## Lu$_2$ScZn$_9$ [P$\bar{3}$m1]
PW91 results
N(E) within ~0.4 eV of E$_F$: 0.679 states/eV per atom